cubic NPtV3 (space group Pm-3m) was studied in BEEF-vdW, where its mean atomic volume equals 12.2 Å³ per atom. LiSb3O4Cl2 (space group Amm2) (+3% biaxial strain in the (100) plane) was studied in HSE06, where its longest center-to-vertex distance in the Li coordination polyhedron equals 2.075 Å and its strain along the (100) plane normal equals -0.344 %. Within LAK, cubic AuInSc (space group F-43m) is found to have a density of states within about 0.2 eV of the Fermi energy of 1.038 states/eV per atom and an average Fermi velocity of 2.963 10⁵ m/s. tetragonal BaMgSr2 (space group P4mm) was studied in PET-OMAD-S (machine-learned potential), where its mean atomic volume equals 45.6 Å³ per atom.